ScNiGa5 (P4/mmm) / DFT (PBEsol) / energy of formation -0.49 eV per atom
BaMnAs (P4/nmm) / DFT (r2SCAN) (remark: doubtful: it relaxed to a cell whose proportions differ from the given one's by over 8%) / energy of formation -0.81 eV per atom
SrMgNI (P-3m1) / PET-MAD-S 1.6 (machine-learned potential) / energy of formation -1.03 eV per atom
CdZn2HgSTe3 (Amm2) / DFT (PBEsol) / energy of formation -0.37 eV per atom
Mg3Sc4Zr (P4/mmm) / r2SCAN+rVV10+SOC / energy of formation -0.04 eV per atom
Y2PdAg (Amm2) / SOGGA / energy of formation -0.57 eV per atom
MgCd5S4Te2 (P1) / hybrid DFT (HSE06) / energy of formation -0.81 eV per atom
LaZn2Al2 (I4/mmm) / SevenNet-0 (machine-learned potential) / energy of formation -0.47 eV per atom
ZnIn4Sb4S (R3m) / DFT (PBEsol) / energy of formation -0.11 eV per atom
Ca4BiTe2I (I4/mmm) / hybrid DFT (HSE06) / energy of formation -1.57 eV per atom
Ti2S (P63/mmc) / BEEF-vdW / energy of formation -0.96 eV per atom
VIr3 (P63/mmc) / DFT-LDA / energy of formation -0.52 eV per atom
Ge2Sn2S3Se (Cm) / SevenNet-l3i5 (machine-learned potential) / energy of formation -0.32 eV per atom
Rb2PoCl6 (Fm-3m) / DFT (PBEsol) / energy of formation -1.40 eV per atom
Cd2BeS2Te (P3m1) / hybrid DFT (HSE06) / energy of formation -0.54 eV per atom
Mg8SeSTe6 (Pm) / DFT (r2SCAN) / energy of formation -1.18 eV per atom